{"compound": "Sn₂Cu₃Ni₃", "space_group": "Pmm2", "method": "r2SCAN meta-GGA", "density of states within about 0.2 eV of the Fermi level [states/eV per atom]": 0.479}